Simulation summary

Within r2SCAN ΔSCF on r2SCAN+rVV10 geometries, a W atom (in Cl4W; bonded to 4 Cl, and to N of the surface) of the adsorbed product of the step WCl5 → WCl4* + Cl* on pristine TiN(100) (coverage 0.86 per nm²) (remark: its lab check passed, but had no case like this; may be in another magnetic state; its calibration, in a metal, may not carry over; the product may have lower forms; less sure for a transition metal in a compound) is found to have a core-level W 4f7/2 binding energy (from the Fermi level, calibrated to one measured line) of 31.85 eV.
Within HSE06 ΔSCF on r2SCAN+rVV10 geometries, a W atom (bonded to 4 N, and to 3 N of the surface) of intact adsorbed W(NtBu)2(NMe2)2 on clean β-Si3N4(0001) surface (coverage 0.67 per nm²) (remark: its lab check passed, but had no case like this; the surface is metastable, as it has a lower form; partly dissociated, with a bond stretched by over 18%; its calibration, in a metal, may not carry over; less sure, as electrons probably drifted into a level that the hole pulls down; less sure for a transition metal in a compound) is found to have a core-level W 4f7/2 binding energy (from the vacuum level of the adsorbate-free surface, calibrated to one measured line) of 40.34 eV.
Within HSE06 ΔSCF on r2SCAN+rVV10 geometries, a W atom (in C8H19N2OW; bonded to 2 N and O, and to 2 O of the surface) of the adsorbed product of the step O-W(NtBu)2(NMe2)* + H2O → O-W(NtBu)2(OH)* + HNMe2 (earlier: W(NtBu)2(NMe2)2 binds at O-H and loses NMe2 as HNMe2) on hydroxylated monoclinic HfO2(-111), with 2.3 terminal OH and 2.3 bridging OH per nm² (coverage 0.76 per nm²) (remark: its lab check passed, but had no case like this; its calibration, in a metal, may not carry over; the product may have lower forms; less sure for a transition metal in a compound) is found to have a core-level W 4f7/2 binding energy (from the vacuum level of the adsorbate-free surface, calibrated to one measured line) of 39.38 eV.
A W atom (in F5W; bonded to 5 F, and to 2 O of the surface) of the adsorbed product of the step WF6 → WF5* + F* on pristine MgO(100) (coverage 0.71 per nm²) was studied in PBEsol ΔSCF on r2SCAN+rVV10 geometries (remark: its lab check passed, but had no case like this; its calibration, in a metal, may not carry over; the product may have lower forms; less sure, as electrons probably drifted into a level that the hole pulls down; less sure for a transition metal in a compound), where its core-level W 4f7/2 binding energy (from the vacuum level of the adsorbate-free surface, calibrated to one measured line) equals 40.46 eV.
Within PBEsol ΔSCF on r2SCAN+rVV10 geometries, a surface W atom (bonded to 10 W, and to 2 C of the adsorbate; 0.1 Å above the adsorbate-free surface's top heavy atom; one of 2 alike) beside intact adsorbed Pt(MeCp)Me3 on clean (110) surface of tungsten (coverage 0.88 per nm²) (remark: its lab check passed, but had no case like this; partly dissociated, with a bond stretched by over 18%; at best metastable, as a reacted form is lower) is found to have a core-level W 4f7/2 binding energy (from the Fermi level, calibrated to one measured line) of 31.17 eV and a core-level W 4f7/2 binding-energy shift (relative to the substrate's own line) of -0.22 eV.